crystal & space group & case & measured & theory & remark & result \\
\hline
Pb2CaB6O12 & R-3 & -2.25% biaxial strain in the (0001) plane & - & GLLB-SC & - & harmonic mean of the directional hole effective masses 1.914 mₑ \\
Ta$_{4}$SnC$_{2}$As & P-6m2 & - & - & PET-OMat-S (machine-learned potential) & - & atomic volume 15 A^3/atom \\
Sc$_{2}$Ir$_{3}$Pb$_{2}$ & R3m & with the lattice vectors of Sc$_{2}$Ir$_{3}$Sn$_{2}$ & - & HSE06 hybrid DFT & - & average DOS within approximately ±0.2 eV of the Fermi level 0.250 states/eV per atom \\
C$_{10}$H$_{4}$I$_{2}$N$_{4}$S$_{4}$ & P2$_{1}$/c & - & - & HSE06+D3(BJ) & - & computed smallest direct gap 1.599 eV \\
MnWB & P4/mbm & - & - & HSE06 hybrid DFT & doubtful & atomic volume 12 A^3/atom \\
β-O & R-3m & +1% biaxial strain in the (0001) plane & - & TM & doubtful & harmonic mean of the directional hole effective masses 4.670 mₑ \\
Li$_{2}$Pb$_{2}$Se$_{3}$ & C2/m & - & - & PET-MAD-S 1.6 (machine-learned potential) & - & lowest zone-center optical phonon frequency (negative if imaginary) 41.63 cm⁻¹ \\
rock-salt InP & Fm-3m & - & bulk modulus = 130 GPa (6-coordinate, high-pressure phase) & DFT (PBEsol) & - & bulk modulus K 86 GPa \\
C$_{10}$H$_{18}$ & P2$_{1}$/c & under 2 GPa & - & HSE06+D3 & - & computed smallest direct gap 7.857 eV \\
K2Cd2STeSe & Cm & +1.5% biaxial strain in the (001) plane & - & DFT (PBEsol) & - & harmonic mean of the directional hole effective masses 0.490 mₑ; E$_{strained}$ − E$_{unstrained}$ 1.128 meV per atom; average of the two in-plane principal stresses (tension taken as positive) 0.465 GPa \\
Cu2InAlS2Se2 & P1 & - & - & SCAN0 & - & computed smallest direct gap 2.655 eV \\
Cr$_{2}$TiTe$_{2}$Se$_{2}$ & Cm & -1.5% strain along the [100] axis, no transverse cell relaxation & - & DFT (PBEsol) & - & avg. NN distance r$_{NN}$ 2.559 Å; shortest center-to-vertex distance in the Ti coordination polyhedron 2.546 Å; longest Ti bond length in the first coordination shell 2.783 Å \\